Cu2AuSbSe4 [I-42m] | PBEsol | density of states within about 0.4 eV of the Fermi level 0.395 states/eV per atom | shear modulus (Hill average) 17.07 GPa | Young's modulus (Hill average) 47.26 GPa | elastic constant C11 82.30 GPa | elastic constant C12 62.28 GPa | elastic constant C13 60.35 GPa
double perovskite Ba2MgTeO6 | PBEsol (remark: doubtful) | hole mass (harmonic mean over directions) 1.190 m_e
ordered AlAs0.2Sb0.8 [R3m, #160], under uniaxial strain of +3% in the [1-100] direction | DD-r²SCANH+SOC | calculated band gap 0.9 eV
TiB3N4 [Pm, #6] | r²SCAN | formation energy -1.1 eV per atom
NaLiBe2Sb2 [P-3m1], +2.4% uniaxial strain along [11-20] | AM05 | calculated smallest direct gap 1.132 eV
C4BiSbO6 [Cm, #8] | OFR2 (remark: doubtful: it includes the strain energy of another functional's geometry) | energy of mixing from C2BiO3 and C2SbO3 in the C2/m structure 2.721 meV/atom
ordered In0.75Al0.25 [Cmmm, #65] | PBEsol (remark: doubtful) | mean Fermi velocity 11.97 10⁵ m/s
TiMnRhSn [F-43m] | r²SCAN (remark: without LO-TO splitting) | highest zone-center phonon frequency 250 cm⁻¹
Lu2Si2S7 [C2/m] | N12 | mean electronic relative permittivity 5.725 | long-wavelength refractive index (mean over directions) 2.393
IrSbS [Pca2_1, #29] | DD-r²SCANH | calculated band gap 1.7 eV
CaSnPb3S5 [Imm2, #44] | r²SCAN+rVV10 | formation energy -1.0 eV per atom
AlHF2 [C2/c, #15] | r²SCAN | shear modulus (Hill average) 58.13 GPa | Young's modulus (Hill average) 119.5 GPa | highest zone-centre vibration of the computed cell 2060 cm⁻¹ | energy of mixing from AlH3 and AlF3 in the R-3c structure 30.34 meV/atom | Poisson's ratio (Hill average) 0.028 | longitudinal speed of sound in a polycrystal 6.661 km/s
Cu2Sb-type MnAlGe [P4/nmm, #129], ε_biax = -2% in the (110) plane | PBEsol | lowest optical phonon at the zone centre (negative if imaginary) 125.1 cm⁻¹
Mg3TiRh4 [P4/mmm, #123] | MACE-MPA-0 (machine-learned potential) | formation energy -0.7 eV per atom
FeGa [Pm-3m, #221] | PBEsol (remark: without LO-TO splitting) | highest zone-center phonon frequency 264 cm⁻¹
CaBi [P63/mmc] | r²SCAN | density of states within about 0.2 eV of the Fermi level 0.335 states/eV per atom | mean Fermi velocity 7.830 10⁵ m/s
YInS3 [R3c] | LDA | calculated band gap 1.6 eV
ordered Pt4Sn0.5Ge0.5 [C2/m, #12] | WC | formation energy -0.1 eV per atom
SnSi3 [P-3m1], +4.5% uniaxial strain along [0001] | r²SCAN | mean transverse strain -0.594 %
Ni3SnN [Pm-3m], -1.5% biaxial strain in the (111) plane | HSE06 (remark: doubtful: the k-mesh, or the interpolation on it, may be too coarse; without LO-TO splitting) | highest zone-center phonon frequency 552 cm⁻¹
Mg2CdO3 [P-6m2, #187] | r²SCAN | calculated smallest direct gap 1.800 eV
LaNbS4 [I4_1/a, #88] | PBEsol (remark: doubtful) | mean electronic relative permittivity 9.326 | long-wavelength refractive index (mean over directions) 3.054
KSrHgBi [F-43m] | WC | mean electron effective mass 0.20 electron masses
Cs2Au2Se3S [Amm2, #38] | HLE17 (remark: doubtful) | hole mass (harmonic mean over directions) 1.530 m_e
Cs4TlICl4 [I4/m, #87] | r²SCAN+SOC (remark: doubtful) | mean electron effective mass 0.69 electron masses
LuTaN2O [Fmm2, #42] | LDA | volume 12 Å³ per atom
Ba2MgSeO6 [Fm-3m] | HSE06 (remark: doubtful) | hole mass (harmonic mean over directions) 1.436 m_e
ZrTi2S5Se [Cm, #8] | rVV10 | lowest optical phonon at the zone centre (negative if imaginary) 29.84 cm⁻¹
CuSn3O4 [Amm2, #38] | HLE17 | density of states within about 0.2 eV of the Fermi level 0.286 states/eV per atom
Ba2Zn3 [Immm, #71] | PBEsol | bulk modulus 27 GPa
YCu4Ag [F-43m] | PBEsol | volume 14 Å³ per atom
CsRbNa2Cd2O4 [Cm] | AM05 | mean electron effective mass 0.29 electron masses